First-principles data

Crystal; Symmetry; System; Theory; Remark; Result
zinc-blende SiGe; -; B substitutional on Ge next to a Si vacancy (B_Ge–V_Si), ordered phase of the alloy, minimum-energy defect configuration at each q; DD-r2SCAN; not checked against measurements; "(+1/0) donor level above the valence band 0.11 eV; pressure coefficient of ε(+1/0) − E_V -22 meV/GPa; pressure derivative of the (+1/0) level depth below the conduction-band minimum 5 meV/GPa"
bixbyite In2O3; Ia-3; interstitial O, net spin 0 μB at charge +2 and 1 μB at charge +1, in a metastable form at charge +2; DD-r2SCAN; -; "(+2/+1) double donor level above the valence band 0.89 eV; (+2/+1) double donor level below the conduction band 2.63 eV"
monoclinic HfO₂; P2₁/c; Mg substitutional on Hf (Mg_Hf), total spin moment of 2 μB in the +2 charge state and 1 μB in the +1 charge state; DFT-HSE06; "the same atoms are lower as another defect; the host itself traps this carrier about as well"; "(+2/+1) double donor level above the valence band 0.16 eV; (+2/+1) double donor level below the conduction band 5.56 eV"
interstitial Ca in a-SiOₓ with stoichiometry parameter x = 1.5; -; mean of per-cell minimum-energy sites; r2SCAN+rVV10 on r2SCAN geometries; "not checked against measurements; the glass is a bond-switching model; charge or spin leaves the guest in some cells"; "(+2/+1) double donor level above the valence band 1.48 eV; (+1/0) donor level above the valence band 1.81 eV"
2H-WS₂; -; Au interstitial (Auᵢ); G₀W₀@r2SCAN + r2SCAN+rVV10 relaxation energies; "a lower state may be missing; spin-orbit coupling matters here, and is left out; less sure for a partly filled d or f shell; a charge may not be stable; not converged with the cell's size; not checked against measurements"; "(+1/0) donor level above the valence band 1.28 eV; (0/-1) acceptor level above the valence band 1.38 eV"
rhombohedral Sb₂Te₃; R-3m; B interstitial (Bᵢ); DD-RSH-CAM; "an unsure finite-size correction; a charge may not be stable; a lower state may be missing; spin-orbit coupling matters here, and is left out; this method missed its lab check"; "(+3/+1) transition level above the valence band 0.01 eV; (+3/+1) transition level below the conduction band 0.27 eV"
B-Ta2O5; C2/c; interstitial Ru; DFT-HSE06; "not converged with the cell's size; a lower state may be missing; less sure for a partly filled d or f shell; a charge may not be stable; an unsure finite-size correction; the carriers may be the host's own; the host's gap is unsure; this method missed its lab check"; "(+6/+5) transition level above the valence band 0.04 eV; (+6/+5) transition level below the conduction band 4.72 eV"
isolated F adatom on an unsupported 1T-HfS₂ monolayer; -; -; r2SCAN+rVV10+SOC; "a shallow level, mostly set by the cell's size; depends on the cell's size; one charge is never the lowest in HSE06 (negative U); such values missed their lab check"; "(0/-1) acceptor level above the valence band 0.22 eV; (0/-1) acceptor level below the conduction band 1.34 eV; position of the 0/-1 defect transition level relative to E_vac -6.42 eV"
Al7 In1 N8; Cm; P interstitial (Pᵢ), ordered phase of the alloy; DD-RSH-CAM; "a lower state may be missing; the guest may have taken a host atom's site; an unsure finite-size correction; this method missed its lab check"; "(+5/+3) transition level above the valence band 1.81 eV; (+5/+3) transition level below the conduction band 3.42 eV"
Zr-site Cu in free-standing 1T-ZrS₂ single layer; -; -; r2SCAN+rVV10; such values missed their lab check; "(+2/+1) double donor level above the valence band -0.22 eV; (+2/+1) double donor level below the conduction band 1.75 eV; position of the +2/+1 defect transition level relative to E_vac -7.02 eV; (+1/0) donor level above the valence band 0.58 eV; (+1/0) donor level below the conduction band 0.96 eV; position of the +1/0 defect transition level relative to E_vac -6.22 eV"
4H-SiC; -; Fe substitutional on Si (Fe_Si), energetically preferred configuration in each charge state; DFT-r2SCAN; "the spin is unsure; not checked against measurements"; "(+1/0) donor level above the valence band 0.47 eV; pressure coefficient of ε(+1/0) − E_V 7 meV/GPa; pressure derivative of the (+1/0) level depth below the conduction-band minimum -5 meV/GPa"
Al1 Sb1; -; Si substitutional on Sb (Si_Sb); HSE06 + a hydrogenic model with r2SCAN's band mass; "spin-orbit coupling matters here, and is left out; not checked against measurements"; "(0/-1) acceptor level above the valence band 0.06 eV; (0/-1) acceptor level below the conduction band 1.70 eV"
Hf1 O4 Zr1; Cmmm; C substitutional on O (C_O), Wyckoff 4g, CN = 1 (Hf) + 2 (Zr), ⟨d⟩ = 2.10 Å; DD-RSH-CAM; -; "(+4/-1) transition level above the valence band 3.67 eV; (+4/-1) transition level below the conduction band 2.78 eV; (-1/-2) double acceptor level above the valence band 3.93 eV; (-1/-2) double acceptor level below the conduction band 2.52 eV"
zinc-blende CdS; -; Mo interstitial (Moᵢ); DFT-HSE06; "a lower state may be missing; less sure for a partly filled d or f shell; this method missed its lab check"; "(+3/+2) triple donor level above the valence band 1.06 eV; (+3/+2) triple donor level below the conduction band 1.05 eV; (+2/+1) double donor level above the valence band 1.40 eV; (+2/+1) double donor level below the conduction band 0.70 eV"
beta-Si₃N₄; -; Sb substitutional on N (Sb_N), energetically preferred configuration in each charge state; DFT-r2SCAN; "its two charges lie on unlike sites or axes; not checked against measurements"; "(+2/0) transition level above the valence band 1.28 eV; pressure coefficient of ε(+2/0) − E_V -15 meV/GPa; pressure derivative of the (+2/0) level depth below the conduction-band minimum 29 meV/GPa"
A-La₂O₃; -; Al substitutional on La (Al_La), total spin moment of 1 μB in the +1 charge state and 0 μB in the 0 charge state; HISS; "the host itself traps this carrier about as well; this method missed its lab check"; "(+1/0) donor level above the valence band 1.26 eV; (+1/0) donor level below the conduction band 4.63 eV"
O_i defect in amorphous In-Zn oxide, cation ratio In:Zn = 2:1; -; site that forms a peroxide in charge state 0, with one O bonded to In at 2.07 and 2.37 Å and the other to Zn at 2.02 Å and In at 2.26 and 2.28 Å; DFT-HSE06; "a learned potential made the glass; not checked against measurements, and a related check on crystals missed; one site in one model; includes a lasting rearrangement of the glass"; (0/-2) transition level above the valence band 1.07 eV
Fe_Mo+V_S defect complex in free-standing 2H-MoS₂ single layer; -; -; DFT-HSE06; "a charge is only barely stable; such values missed their lab check"; "(-1/-2) double acceptor level above the valence band 2.22 eV; (-1/-2) double acceptor level below the conduction band 0.00 eV; position of the -1/-2 defect transition level relative to E_vac -4.15 eV"
cubic Y2O3; Ia-3; interstitial As; r2SCAN with HSE06 band edges; "a lower state may be missing; an unsure finite-size correction; the host's gap may be too narrow"; "(+5/+3) transition level above the valence band 0.77 eV; (+5/+3) transition level below the conduction band 4.88 eV; (+3/+1) transition level above the valence band 2.79 eV; (+3/+1) transition level below the conduction band 2.86 eV"
Al3 N4 Y1; Cm; W substitutional on Y (W_Y), ordered phase of the alloy; r2SCAN with HSE06 band edges; "spin-orbit coupling matters here, and is left out; less sure for a partly filled d or f shell; the host's gap may be too narrow"; "(+2/+1) double donor level above the valence band 2.29 eV; (+2/+1) double donor level below the conduction band 1.42 eV; (+1/0) donor level above the valence band 2.99 eV; (+1/0) donor level below the conduction band 0.72 eV"
N2 O1 Si2; Cmc2₁; B substitutional on O (B_O); G₀W₀@r2SCAN + r2SCAN relaxation energies; "an unsure finite-size correction; the host's gap may be too narrow; not converged with the cell's size; not checked against measurements"; (+3/+1) transition level above the valence band 1.36 eV
c-BAs; -; Ta substitutional on B (Ta_B); DD-RSH-CAM; "spin-orbit coupling matters here, and is left out; less sure for a partly filled d or f shell; a charge may not be stable"; "(+2/+1) double donor level above the valence band 0.16 eV; (+2/+1) double donor level below the conduction band 1.63 eV; (-1/-2) double acceptor level above the valence band 1.76 eV; (-1/-2) double acceptor level below the conduction band 0.04 eV"
Cu atom inserted into amorphous Y₂Si₂O₇; -; mean of per-cell minimum-energy sites; PBEsol on r2SCAN geometries; "not checked against measurements; a learned potential made the glass"; "(+2/+1) double donor level above the valence band 0.96 eV; (+1/-1) transition level above the valence band 3.07 eV"
corundum-type Ga₂O₃; -; P interstitial (Pᵢ); r2SCAN with HSE06 band edges; "a lower state may be missing; an unsure finite-size correction; the host's gap may be too narrow"; "(+5/+3) transition level above the valence band 2.19 eV; (+5/+3) transition level below the conduction band 2.44 eV; (+3/+1) transition level above the valence band 3.93 eV; (+3/+1) transition level below the conduction band 0.71 eV"